Calculated properties

1. Y6AlTe3Se2 in C2/m: r²SCAN+rVV10 wavelength of the dip in R(λ) 400 nm, reflectance at the dip 23 %
2. half-Heusler BiPtLa in F-43m, No. 216: r²SCAN+rVV10 wavelength of the dip in R(λ) 450 nm, reflectance at the dip 28 %
3. Sn$_4$Ag$_3$ in C2/m, No. 12: DFT-r2SCAN wavelength of the dip in R(λ) 720 nm, reflectance at the dip 78 %
4. Sc$_4$BiN$_2$S in P-6m2, No. 187: DFT-r2SCAN wavelength of the dip in R(λ) 440 nm, reflectance at the dip 33 %
5. Ga$_3$Zn$_3$Ag$_2$ in C2/m, No. 12: DFT-r2SCAN wavelength of the dip in R(λ) 650 nm, reflectance at the dip 73 %
6. Bi$_3$CuPd$_{12}$ in P4/mmm, No. 123: DFT-r2SCAN wavelength of the dip in R(λ) 740 nm, reflectance at the dip 63 %
7. Ca4Al2N in I41/amd: DFT-r2SCAN wavelength of the dip in R(λ) 600 nm, reflectance at the dip 41 %
8. In$_3$IrSr$_3$Ge$_2$ in P-62m, No. 189: DFT-r2SCAN wavelength of the dip in R(λ) 450 nm, reflectance at the dip 44 %
9. Pd$_4$Mg$_3$Sc$_2$ in P-3m1, No. 164: DFT-r2SCAN wavelength of the dip in R(λ) 420 nm, reflectance at the dip 38 %
10. ordered Hf$_2$Sn$_{0.5}$Ge$_{0.5}$N in P-6m2, No. 187: DFT-r2SCAN wavelength of the dip in R(λ) 600 nm, reflectance at the dip 51 %
11. Al$_5$RuNi$_4$ in P4/mmm, No. 123: DFT-r2SCAN wavelength of the dip in R(λ) 600 nm, reflectance at the dip 44 %
12. Ga$_2$In$_2$Pd$_3$ in Immm, No. 71: DFT-r2SCAN wavelength of the dip in R(λ) 420 nm, reflectance at the dip 46 %
13. Mg2CuIn in Amm2: DFT-r2SCAN wavelength of the dip in R(λ) 530 nm, reflectance at the dip 73 %
14. Sc4Sb3P in Cmmm: DFT-r2SCAN wavelength of the dip in R(λ) 580 nm, reflectance at the dip 39 %
15. GaZr$_4$AsN$_2$ in P-6m2, No. 187: DFT-r2SCAN wavelength of the dip in R(λ) 520 nm, reflectance at the dip 51 %
16. Al$_2$GaZn in P4/mmm, No. 123: DFT-r2SCAN wavelength of the dip in R(λ) 690 nm, reflectance at the dip 81 %